layered Cs3Sb2I9, after r2SCAN+rVV10 structural relaxation by r²SCAN+rVV10 with independent particles and HSE06's gap, where absorption reaches 1 per μm -> calculated optical (excitonic) gap 1.93 eV [experiment: band gap 2.05 eV (layered perovskite)]